DFT results

SnGe3Si2N8 (space group Pm), neutral Sn-on-Si antisite (site 2 of 2), 42-atom cell, from the pure elements | GGA-PBEsol | defect formation enthalpy ΔHf 3.73 eV
GeSi5C6 (space group P3m1), v_{C}⁰ (site 1 of 6), 48-site supercell, all Δμ = 0 relative to the elemental phases | MS2 (remark: doubtful: it includes the strain energy of another functional's geometry) | defect formation enthalpy ΔHf 2.55 eV
Al6MoTi (space group C2/m), v_{Al}⁰ (next to 8 Al, 2 Mo and 2 Ti), 24-site supercell, all Δμ = 0 relative to the elemental phases | GGA-PBEsol | defect formation enthalpy ΔHf 1.89 eV
In2GaAlN4 (space group P3m1), neutral In vacancy (site 1 of 2), 32-atom cell, from the pure elements | GGA-PBE | defect formation enthalpy ΔHf 5.62 eV